DFT results

formula	case	method	remark	result
elementary step SiH$_{3}$Cl* → SiH$_{3}$* + Cl* on the F-precovered (5.1 per nm²) Si-terminated PtSi(011) surface, axes b < a < c	1.58 nm² cell	RPBE//rev-vdW-DF2	-	transition-state energy relative to the gas-phase reactant 2.18 eV; difference in gas-referenced transition-state energy between the covered and clean surfaces (covered − clean) 1.30 eV
indium gallium oxide (amorphous, 2 In per 1 Ga)	O atom (bonded to 3 In and 1 Ga at 1.92 to 2.29 Å), defect-free, quenched sample 5	r2SCAN meta-GGA	such values missed their lab check; a learned potential made the glass	C_Q (e²qQ/h) of ¹⁷O -2.98 MHz; electric field gradient asymmetry parameter 0.80